Computed values

When the gas-phase dissociative ionization e⁻ + InHEt → InEt + H⁺ + 2 e⁻ is calculated with ωB97M-V//ωB97X-D3(BJ) (remark: not checked against measurements), the 0 K thermochemical limit for the reaction is 14.92 eV.
We ran B2GP-PLYP-D3(BJ)//ωB97X-D3(BJ) on the reaction NHCl(g) + e⁻ → NCl⁻(g) + H(g) (remark: not checked against measurements) and found that its 0 K thermochemical limit for the reaction is 2.59 eV.
When the gas-phase dissociative electron attachment e⁻ + HfCl3(OSiH3) → HfCl3 + SiH3O⁻ is calculated with CCSD(T)//ωB97X-D3(BJ) (remark: not checked against measurements), the 0 K thermochemical limit for the reaction is 2.92 eV.
When the gas-phase dissociative ionization e⁻ + c-C4H6F2 → C4H6F (SMILES F[C]1CCC1) + F⁺ + 2 e⁻ (parent molecule: 1,1-difluorocyclobutane) is calculated with CCSD(T)//ωB97X-D3(BJ), the 0 K thermochemical limit for the reaction is 22.56 eV.
We ran r2SCAN-D4//ωB97X-D3(BJ) on the gas-phase ion-pair formation e⁻ + TiF3(NMe2) → TiF2(NMe2)⁺ + F⁻ + e⁻ (remark: not checked against measurements) and found that its 0 K thermochemical limit for the reaction is 10.05 eV.
When the gas-phase dissociative electron attachment e⁻ + VMe4 → VMe3 + CH3⁻ is calculated with CCSD(T)//ωB97X-D3(BJ) (remark: not checked against measurements; some of this molecule's thresholds have a large triples correction), the 0 K thermochemical limit for the reaction is 2.36 eV.
When the gas-phase dissociative ionization e⁻ + Fe(C4H6)(CO)2 → Fe(CO)2 + 1,3-C4H6⁺ + 2 e⁻ (ligand: butadiene) is calculated with B2GP-PLYP-D3(BJ)//ωB97X-D3(BJ) (remark: not checked against measurements; a ground state's spin is unsure; spin-contaminated), the 0 K thermochemical limit for the reaction is 10.30 eV.
We ran r2SCAN-D4//ωB97X-D3(BJ) on the gas-phase ion-pair formation e⁻ + AcOtBu → OtBu⁻ + CH3CO⁺ + e⁻ (parent molecule: tert-butyl acetate) (remark: not checked against measurements) and found that its 0 K thermochemical limit for the reaction is 9.34 eV.
We ran r2SCAN-D4//ωB97X-D3(BJ) on the gas-phase dissociative electron attachment e⁻ + BH2(OMe) → BH2⁻ + OCH3 (remark: not checked against measurements; a ground state's spin is unsure) and found that its 0 K thermochemical limit for the reaction is 5.19 eV.
We ran PBE0-D3(BJ)//ωB97X-D3(BJ) on the dissociative (e,2e) reaction of gas-phase HfCl3(NSi2H6) leading to atomic Cl and rearranged HfCl2(NSi2H6)⁺ (remark: not checked against measurements) and found that its 0 K thermochemical limit for the reaction is 11.49 eV.
When the electron-induced cleavage of a free YCl3(CO) molecule into neutral YCl3, the CO⁺ fragment ion and 2 outgoing electrons is calculated with ωB97M-V//ωB97X-D3(BJ) (remark: not checked against measurements), the 0 K thermochemical limit for the reaction is 14.80 eV.
When the Si(SiH3)Cl2⁺ + Cl + 2e⁻ channel in electron ionization of gaseous Si(SiH3)Cl3 is calculated with ωB97M-V//ωB97X-D3(BJ) (remark: not checked against measurements), the 0 K thermochemical limit for the reaction is 11.80 eV.
We ran ωB97M-V//ωB97X-D3(BJ) on the gas-phase ion-pair formation e⁻ + BMe(NMe3) → B(NMe3)⁺ + CH3⁻ + e⁻ (remark: not checked against measurements) and found that its 0 K thermochemical limit for the reaction is 8.65 eV.
When the gas-phase dissociative ionization e⁻ + Ni(CO)3(NMe3) → Ni(CO)3 + NMe3⁺ + 2 e⁻ is calculated with r2SCAN-D4//ωB97X-D3(BJ) (remark: not checked against measurements), the 0 K thermochemical limit for the reaction is 8.41 eV.
We ran B2GP-PLYP-D3(BJ)//ωB97X-D3(BJ) on the gas-phase dissociative electron attachment e⁻ + AlCl2(StBu) → AlCl(StBu)⁻ + Cl (remark: not checked against measurements) and found that its 0 K thermochemical limit for the reaction is 2.97 eV.
We ran PBE0-D3(BJ)//ωB97X-D3(BJ) on the gas-phase ion-pair formation e⁻ + 1,3-C4F6 → CF2CFCCF2⁺ + F⁻ + e⁻ (parent molecule: hexafluoro-1,3-butadiene) (remark: not checked against measurements) and found that its 0 K thermochemical limit for the reaction is 9.63 eV.